- Mo₃Rh (Immm, No. 71): r²SCAN+SOC volume per atom 15.2 Å3/atom
- WTaAl₂ (Cmmm, No. 65): r²SCAN volume per atom 15.9 Å3/atom